First-principles data

ordered Sr0.5Ca0.5Cu (space group R3m) by r2SCAN+rVV10 -> colour CIELAB (L*) 85, colour CIELAB (a*) 1, colour CIELAB (b*) 17, colour CIELAB (C*) 17
HfCo4Ru (space group F-43m) by r2SCAN -> colour CIELAB (L*) 79, colour CIELAB (a*) 5, colour CIELAB (b*) -1, colour CIELAB (C*) 5
Sr2Pt4InSb3 (space group P-4m2) by r2SCAN -> colour CIELAB (L*) 78, colour CIELAB (a*) -6, colour CIELAB (b*) 15, colour CIELAB (C*) 16
LaGaAl (space group C2/m) by r2SCAN -> colour CIELAB (L*) 80, colour CIELAB (a*) 0.00, colour CIELAB (b*) 1, colour CIELAB (C*) 1